Computed values

Mo substituting for one Ti atom 1.0 Å beneath the Si-terminated (021) surface of C49-TiSi2, b the longest axis and a the shortest
functional: rev-vdW-DF2
remark: the real surface would probably be partly covered by its own adatoms
Δz of Mo from the topmost clean-surface atoms (positive outward): -1.26 Å
shift of Mo from its lattice site: 0.21 Å
Mo–Si nearest-neighbour distance: 2.48 Å
Bader net atomic charge Q(Mo): 0.20 e
maximum host-atom displacement: 0.13 Å